Task: estimate the r2SCAN+rVV10 result for the reaction Ti(NMe2)4 → Ti(NMe2)3* + NMe2* (dissociative adsorption) on bare Ir(111) (1.02 nm² cell) (remark: not checked against measurements).
Answer: adsorption energy before reaction (negative if bound) -3.65 eV, ΔE_rxn from the separated reactants to the product -3.46 eV and E(product, best site found) − E(separated reactants) -3.97 eV

Task: estimate the r2SCAN ΔSCF on r2SCAN+rVV10 geometries result for a C atom (in a molecule with no bond to the surface; bonded to 3 H and C) of intact adsorbed Si(nPr)(OMe)3 on OH-terminated α-cristobalite SiO2(101) bearing 4.9 single Si–OH groups per square nanometer (coverage 0.61 per nm²) (remark: its lab check passed, but had no case like this).
Answer: BE(C 1s) relative to E_vac of the surface prior to adsorption (single-line experimental calibration) 291.06 eV

Q: What does HSE06 give for the lutetium-tantalum pair (LuHf–TaHf) in monoclinic hafnium oxide (charge -1, spin 1/2, about C1 symmetry, nucleus: Ta with 7 O at 2.00 to 2.24 Å, part of the defect and with the most spin) (remark: transition-metal guests' couplings missed their lab check; much of the isotropic part may be the PAW potential's error; the PAW potential made test molecules' isotropic parts too large; the orbital term is left out, and may be large; the isotropic part lacks core polarization; in a test radical the isotropic part was over 25% off the all-electron value)?
A: The smallest-magnitude principal value of the ¹⁸¹Ta hyperfine coupling tensor is -337 MHz, the tantalum-181 hyperfine A-tensor principal value of intermediate magnitude is -449 MHz and the tantalum-181 principal hyperfine parameter of greatest magnitude is -604 MHz.

Task: estimate the LAK on r2SCAN geometries result for a Ga atom (bonded to 4 O; 2.47 Å from the defect) at an O vacancy holding two H (charge 0; as one H on metal and a hydroxyl; the missing O was bonded to 3 In; nearest metals In at 2.0 Å, In at 2.2 Å, In at 2.3 Å, Zn at 3.0 Å and In at 3.2 Å) in amorphous InGaZnO4 (remark: such values missed their lab check; a learned potential made the glass; includes a lasting rearrangement of the glass).
Answer: C_Q(⁷¹Ga) 19.0 MHz

Task: estimate the r2SCAN result for interstitial H in amorphous In-Ga-Mg oxide (In:Ga:Mg = 1:1:1) (Fermi level at the conduction band minimum, against ½H2) (remark: a learned potential made the glass; not checked against measurements).
Answer: standard deviation across samples of the minimum formation energy over all sites, charge +1 0.22 eV and standard deviation of the per-sample minimum formation energy over sites for q = -1 (non-hydride configurations excluded at q = -1) 0.05 eV

Q: What does HSE06 on r2SCAN geometries give for an O atom (bonded to 4 In at 2.11 to 2.31 Å) in amorphous indium gallium oxide with an atomic In:Ga ratio of 3:1 (defect-free, quenched sample 5) (remark: such values missed their lab check; a learned potential made the glass)?
A: The C_Q(¹⁷O) is -2.38 MHz.

Q: What does r2SCAN ΔSCF on r2SCAN+rVV10 geometries give for a C atom (bonded to 2 H and C, and to Al of the surface; one of 2 alike) of intact adsorbed C2H4 on clean Al(111) surface (coverage 0.91 per nm²) (remark: not checked against measurements)?
A: The E_B(C 1s) + Φ(adsorbate-free surface) − E_B(C 1s, C bonded to 2 H and C in C2H4 gas) is -3.76 eV, the C 1s BE shift due to initial-state effects (reference: C attached to 2 H and one other C in an isolated C2H4 molecule, after addition of the work function of the surface without adsorbate) is -0.37 eV and the final-state part of ΔBE(C 1s) vs. C bonded to 2 H and C in C2H4(g) (work function Φ of the adsorbate-free surface added) is -3.39 eV.

Task: estimate the r2SCAN on r2SCAN+rVV10 geometries result for the reaction Si-O + HBr → Si-Br + H-O of one molecule with one Si-O bond in BPSG dielectric containing three boron and two phosphorus atoms per 14 silicon atoms (represented by Si28B6P4O75) (at the bond with the lowest transition state found) (remark: barely checked against measurements; the glass is a bond-switching model; probably about 0.2 eV too low, to judge by coupled cluster on molecules; a higher saddle may lie on the way).
Answer: activation barrier ΔE‡ referenced to the molecule's most stable precursor state at the bond 1.05 eV

Task: estimate the r2SCAN-D4/SMD//B3LYP-D4 result for the wet-etch step in which aqueous HF2⁻ with NH4⁺ cleaves the Ge-Ge bond of Ge(OH)3-GeH3 (cluster model of Ge) (3 further explicit waters, etchant at 1 mol/L, its parts already together, associative path) (remark: this method missed its lab check).
Answer: product-complex free energy at 25 °C, referenced to the free reactants -11.0 kJ/mol

Q: What does r2SCAN ΔSCF on HSE06 geometries give for an O atom (bonded to 3 Si at 1.76 to 1.79 Å; 2.4 Å from the defect's centre; 1.3 Å into the amorphous SiO2 from the interface at the N face (000-1) of GaN) at an O vacancy (charge +2; 2.7 Å into the amorphous SiO2 from the interface at the N face (000-1) of GaN) in a stack of SiO2/GaN stack with interfaces on the polar GaN faces (remark: atoms' shifts narrowly missed their lab check; one small model of the interface)?
A: The O 1s binding energy shift relative to the average inside the defect-free amorphous SiO2 is 2.51 eV.

Task: estimate the PW6B95-D3(BJ)//ωB97X-D3(BJ) result for the gas-phase reaction RuO(OH)F3 + H2O → RuO(OH)2F2 + HF (remark: the same calculation in ωB97M-V missed its lab check on activation energies).
Answer: 298 K activation enthalpy for the singlet channel measured from the separated-reactant asymptote 9.2 kJ/mol

Q: What does RPBE on r2SCAN geometries give for vacancy-assisted vanadium migration in trinickel silicide in Pm-3m (on Ni's site, paired with a vacancy of Ni) (remark: the same calculation in r2SCAN missed its lab check; an upper bound)?
A: The activation energy of diffusion at a fixed vacancy concentration is 0.78 eV.

Task: estimate the r2SCAN result for Au on In's site in bixbyite In2O3 in Ia-3 (on the In site with 6 O neighbours at a mean 2.18 Å, net spin 1 μB at charge +1 and 0 μB at charge 0, in a metastable form at charge 0) (remark: one charge is never the lowest (negative U)).
Answer: ΔQ (+1/0) 2.79 amu^½ Å and maximum displacement of any atom between the q = +1 and q = 0 geometries 0.34 angstrom

Task: estimate the r2SCAN on HSE06 geometries result for Ni on Sn's site in rutile SnO2 in P42/mnm (charge -2, spin 1, about D2h symmetry, nucleus: Sn with 6 O at 2.01 to 2.09 Å, 3.68 Å from the atom with the most spin, mean of 4 alike).
Answer: integrated spin magnetization in the atom's Voronoi volume 0.003 electrons

Q: What does ωB97X-D3(BJ) give for the gas-phase reaction Ga(NH2)F2 + NH3 → Ga(NH2)2F + HF?
A: The new H–F bond length in the second product is 0.93 angstrom and the H–F Mayer bond order in the second product (new bond) is 0.97.

Q: What does transition-state theory on r2SCAN+rVV10 give for the reaction O-H* + O-Ti(NMe2)3* → (O)2Ti(NMe2)2* + HNMe2 (later ligand exchange; following O-H* + Ti(NMe2)4 → O-Ti(NMe2)3* + HNMe2; the grafted Ti is bonded to one O and one OH of the surface) on hydroxyl-terminated hexagonal La2O3(0001) with a surface OH density of 10.0 nm⁻² (1.20 nm² cell) (remark: this method missed its lab check on barriers)?
A: The log k (base 10, s⁻¹), 100 °C is 11.6, the log k (base 10, s⁻¹), 200 °C is 11.8, the log k (base 10, s⁻¹), 300 °C is 12.0 and the log k (base 10, s⁻¹), 400 °C is 12.1.